First-principles data

Crystal; System; Functional; Remark; Result
(101)-oriented α-cristobalite SiO₂ with a single-silanol surface concentration of 4.9 × 10¹⁴ cm⁻²; "O atom (in C9H17HfN2O3; bonded to O and C; accepting an H bond from O) of the adsorbed product of the step O-Hf(C5H5)(NMe2)2* + O3 → O-Hf(NMe2)2(C5H5O3)* (earlier: HfCp(NMe2)3 binds at O-H and loses NMe2 as HNMe2), θ = 0.61 nm⁻²"; PBEsol ΔSCF on r2SCAN+rVV10 geometries; "not checked against measurements; the product may have lower forms; less sure, as electrons probably drifted into a level that the hole pulls down"; O 1s binding energy shift relative to O bonded to O in gas-phase O₃ -2.57 eV
underdense amorphous InGaZnO₄ of density 4.75 g/cm³; "O atom (neighbours Ga at 1.99 Å (which has 5 O), In at 2.01 Å (4 O), Zn at 2.02 Å (4 O); 2.78 Å from the defect) at interstitial H (charge -1; as H on metal; nearest metals Zn at 1.6 Å, In at 2.5 Å, Zn at 2.7 Å, Zn at 3.0 Å and In at 3.1 Å)"; LAK ΔSCF on r2SCAN geometries; "not checked against measurements; a learned potential made the glass; usually not the lowest form at this charge; includes a lasting rearrangement of the glass; without the cell's charged background, about 0.2 eV higher per unit of positive charge"; O 1s XPS binding energy shift vs. the mean over O atoms in the defect-free film -1.06 eV
model 3 of the SiO₂/Si(001) interface; "O atom (bonded to 2 Si at 1.62 to 1.64 Å with an angle of 132°; 5.3 Å from the defect's centre; 1.6 Å into the amorphous SiO2 from the interface) at a regular Si-Si bond with added F (charge 0; spin moment 1 μB; 0.5 Å into the Si from the interface) in a stack"; HSE06 ΔSCF; "atoms' shifts narrowly missed their lab check; one small model of the interface; the mean of any spin-split line; the passivant doesn't stay bonded at the defect; the named bond stays whole, and another breaks"; O 1s binding energy shift with respect to the same atom without the defect -0.09 eV